When the rutile-type cobaltous fluoride(101) surface (terminated by F over Co, from the bulk band edges) is calculated with HSE06, the electron affinity (EA) is 2.71 eV.
When the SrV₂O₅(010) surface (space group Pmmn, #59) (terminated by O over V, O and SrO, from the bulk band edges) is calculated with HSE06, the electron affinity (EA) is 2.94 eV.
We ran HSE06 on the Cu₆SnWSe₈(110) surface (space group F4̄3m, #216) (terminated by a half-occupied layer of Cu₄Se₄ over Cu₂SnWSe₄, from the bulk band edges) and found that its electron affinity (EA) is 4.37 eV.
We ran HSE06 on the BaYAgSe₃(130) surface (space group Cmcm, #63) (terminated by Ag over BaSe, from the bulk band edges) and found that its electron affinity (EA) is 2.54 eV.
We ran r2SCAN on the kesterite-type copper zinc tin sulphide(110) surface (terminated by S over CuZn, from the bulk band edges) and found that its electron affinity (EA) is 5.21 eV.
When the thallium tetrathiophosphate(001) surface (space group Pnma, #62) (terminated by Tl over S, 2 S (out of PS₂), P (out of PS₂) and 2 Tl, from the bulk band edges) is calculated with r2SCAN+rVV10, the electron affinity (EA) is 3.36 eV.
When the SrAg₂MnV₂O₈(001) surface (space group C2/c, #15) (terminated by a half-occupied layer of SrO₂ over V, O, AgO, O, Mn, O, AgO, O, V, SrO₂ and V, from the bulk band edges) is calculated with HSE06, the electron affinity (EA) is 2.30 eV.
We ran r2SCAN on the iron trigallide(111) surface (space group P4₂/mnm, #136) (terminated by Ga over 2 Ga, from the bulk band edges) and found that its electron affinity (EA) is 4.16 eV.